DFT results

[DFT (r2SCAN)] EuNi2Ge2 (I4/mmm): largest sphere-integrated spin magnetic moment = 6.72 μB
[r2SCAN+U+rVV10] trigonal thallium chromium vanadium chloride (TlCrVCl₆) (P3̄1c): spontaneous magnetization = 0.29 T
[DFT (r2SCAN)] tetragonal Ag-Zn-Ga compound AgZn₅Ga₂ (I4/mmm): reflectivity (450 nm) = 84 %, reflectivity (550 nm) = 84 %, reflectivity (633 nm) = 86 %, reflectivity (650 nm) = 87 %
[DFT (r2SCAN)] ZrMnSi2 (Pbam): mean Zr Bader volume = 13.6 Å³, mean Mn Bader volume = 11.9 Å³, mean Si Bader volume = 17.0 Å³